First-principles data

diaspore (HAlO2) in Pnma, (010) surface plane, 7.1 Å thin film by GGA-PBE (remark: doubtful: it includes the strain energy of another functional's geometry) → surface formation energy 1.69 J m-2; vs experimental value: HAlO2 (boehmite, Cmcm): mean surface energy = 0.5 J/m²
(11-20)-oriented MgZnO2 surface in R-3m, 7.5 Å thin film by GGA-PBEsol → electron affinity 3.77 eV
In2Al2GaAs4Sb in Cm by GGA-PBE → heat of formation -0.31 eV atom⁻¹
tin monoxide in Pmn21, nanosheet, thickness 1 layer by PBE+D3(BJ) → average distance from each atom to its closest neighbor 2.149 Å, thickness excluding van der Waals radii 2.682 Å, a-axis length 3.381 Å, b-axis length 3.880 Å
NbWSi4 in P21/m, (010) surface, 4.6 Å film by GGA-PBEsol → electron work function 4.29 eV
(10-10)-oriented wurtzite aluminum nitride surface in P63mc, 8.1 Å thin film by GGA-PBE → calculated band gap 2.50 eV; vs experimental value: bulk AlN (2H, P63mc): band gap = 6.2 eV (300 K)
(001)-oriented rock salt tin telluride surface in Fm-3m, 9.4 Å thin film by GGA-PBE → electron affinity 3.81 eV; vs experimental value: SnTe (cubic, Fm-3m): electron affinity = 4.5 eV (298 K)
(11-20)-oriented In3AsSb2 surface in P3m1, 4.5 Å thin film by GGA-PBE (remark: doubtful: it includes the strain energy of another functional's geometry) → surface formation energy 0.28 J m-2